According to DFT-HSE06, Ca9As2Se6 (space group Cmcm, #63) has a computed energy gap of 2.0 eV.
At the r2SCAN+rVV10 level, CrSi2-type tantalum digermanide shows an incompressibility of 168 GPa.
According to r2SCAN+U, TiV2O4(OH)2 (space group P21/c, #14) has a formation energy of -2.3 eV per atom.
According to DFT-r2SCAN, K2CaCu2Ge2Se6 (space group C2, #5) has a formation energy of -0.9 eV per atom.
At the r2SCAN, against HSE06's band edges level, Na on Sr's site in Sr4BiSe2I (space group I4/mmm) shows an acceptor level above the VBM of 0.23 eV, an ionisation energy of the defect's deepest level with respect to the closer band edge of 0.23 eV and a defect luminescence band maximum of 0.95 eV.
At the DFT-r2SCAN level, U4Hf5P10 (space group C2/m, #12) shows a crystal density of 9.05 g/cm3, a cohesive energy of 5.93 eV per atom and a DOS at EF of 0.404 per eV per atom.
According to r2SCAN+rVV10, against HSE06's band edges, a substitutional germanium impurity at the arsenic site in Al8As6S3 (space group Cmc21, #36) has an EA − EV of the dopant of 0.68 eV and an ionisation energy of the defect's deepest level with respect to the closer band edge of 0.68 eV.
At the DFT-r2SCAN level, Y2MnSi4 (space group Amm2, #38) shows a maximum magnetic moment on an individual atom of 2.09 Bohr magnetons, a magnetic polarization J of 0.00 T, an absolute DOS spin polarization at EF of 0.00 % and a ferromagnetic stabilization energy relative to the lowest competing magnetic order of -51 meV per magnetic atom.
At the DFT-r2SCAN level, BaPtSn2 (space group Cmcm, #63) shows a computed energy gap of 0.0 eV.
At the DFT-r2SCAN level, TaNbS3 (space group P6322, #182) shows an incompressibility of 106 GPa.
At the DFT-r2SCAN level, BVO (BiVO4) (space group P3221, #154) shows a formation energy of -2.1 eV per atom.
According to DFT-r2SCAN, a (001)-oriented surface of W2Co (space group P42/mnm, #136) has a work function φ of 4.4 eV.